{"compound": "SiOCH model surface of methylated a-SiO₂ (2.8 Si-CH₃/nm², 1.4 OH/nm²)", "system": "reaction O-[C4H12NSi]* + Ru(EtCp)(dmpd) → O-Ru(EtCp)* + [C4H12NSi]dmpd (Ru(EtCp)(dmpd) = (2,4-dimethylpentadienyl)(ethylcyclopentadienyl)ruthenium) at a full inhibitor layer of bis(dimethylamino)dimethylsilane (bound by SiMe2(NMe2)2 + H* → SiC4H12N* + C2H7N; 0.7 per nm²), simulation cell cross-section 1.45 nm²", "method": "r²SCAN+rVV10", "remark": "not checked against measurements; a higher saddle may lie on the way; one patch of a glass that a learned potential made; the slab may have a lower form", "transition-state energy referenced to the reactants at infinite separation [eV]": 2.58, "activation barrier from the adsorbed state [eV]": 3.31}
{"compound": "amorphous InGaZnO4", "system": "Ga atom (neighbours O at 1.83, 1.87, 1.88 and 1.92 Å; nearest metal Zn at 2.89 Å; 2.22 Å from the defect) at an O vacancy (charge +2; the missing O was bonded to 2 In and 2 Ga; nearest metals Ga at 2.2 Å, In at 2.3 Å, Ga at 2.3 Å, In at 2.7 Å and Zn at 3.0 Å)", "method": "LAK ΔSCF on r²SCAN geometries", "remark": "not checked against measurements; a learned potential made the glass; includes a lasting rearrangement of the glass; without the cell's charged background, about 0.2 eV higher per unit of positive charge", "Ga 2p BE shift vs. mean Ga BE of the defect-free film [eV]": 0.88}